First-principles data

β-Si3N4 in P63/m, Ge_Si, charge -2, Ge relaxed off the site, like an interstitial beside a vacancy | r²SCAN | distance from Ge to N (the nearest N among the neighbors of Ge and of its starting site): 1.95 Å | stretching force constant between Ge and N (the nearest N among the neighbors of Ge and of its starting site): 9.5 eV/Å² | distance from Ge to N (the 2nd to 3rd nearest N among the neighbors of Ge and of its starting site): 2.01 Å | stretching force constant between Ge and N (the 2nd to 3rd nearest N among the neighbors of Ge and of its starting site): 6.6 eV/Å² | distance from Ge to N (the 4th nearest N among the neighbors of Ge and of its starting site): 3.44 Å | stretching force constant between Ge and N (the 4th nearest N among the neighbors of Ge and of its starting site): -0.6 eV/Å²